Simulation summary

MgTiPtCu [F-43m, #216], keeping the MgTiPtPd lattice by DFT (r2SCAN) => electronic density of states near the Fermi level (within about 0.2 eV) 0.764 states/eV per atom, mean magnitude of the group velocity on the Fermi surface 3.361 10⁵ m/s, direction-averaged Drude plasma frequency 4.019 eV, (ρλ)_avg over directions 11.10 10⁻¹⁶ Ω m²
Sc4SiSeS2 [P2/m, #10] by DFT-PBEsol => lowest q = 0 optical phonon frequency ν_opt (minus sign if imaginary) 118.9 cm-1, λep 0.306, mean free path le of conduction electrons at 300 K 7.715 nm
SnHfO3 [P21/m, #11] by DFT (r2SCAN) => cell volume per atom 14.4 Å3/atom
Ba3LaO4 [C2/m, #12], (001) biaxial strain, ε∥ = -4.5%, ε⊥ = 0 by HISS => calculated energy band gap 0.00 eV
MoNiCu [P-6m2] by SevenNet-0 (machine-learned potential) (remark: without LO-TO splitting) => highest Γ-point phonon frequency 236 cm-1
GeAs2 [Pa-3, #205] by DFT-PBEsol => cell volume per atom 20.4 Å3/atom
LiZrPdAl [F-43m, #216] by DFT (r2SCAN) => hole eff. mass (directional harmonic avg.) 0.765 m0
HfSeTe [P3m1, #156], (0001) in-plane biaxial strain of +3% by rVV10 => lowest q = 0 optical phonon frequency ν_opt (minus sign if imaginary) 74.59 cm-1